First-principles data

## amorphous HfO2 surface bearing 6.7 OH groups per nm², reaction Hf(NEtMe)4 → Hf(NEtMe)3* + NEtMe* (Hf(NEtMe)4 = tetrakis(ethylmethylamido)hafnium), 1.19 nm² supercell, gas pressure 10 Pa
transition-state theory on optB88-vdW//r2SCAN+rVV10 results
remark: r2SCAN+rVV10 missed its lab check on sticking probabilities; crowded by its periodic images; includes a rearrangement of the surface; one patch of a glass that a learned potential made; the product can fall back, so it assumes a further step that takes 1 s; with estimated vibrations
log₁₀ of the net reaction rate per surface site (s⁻¹) at 150 °C, side reactions ignored: -14.8
log₁₀ of the net reaction rate per surface site (s⁻¹) at 250 °C, side reactions ignored: -12.2
log₁₀ of the net reaction rate per surface site (s⁻¹) at 350 °C, side reactions ignored: -12.5
log₁₀ of the net reaction rate per surface site (s⁻¹) at 450 °C, side reactions ignored: -13.5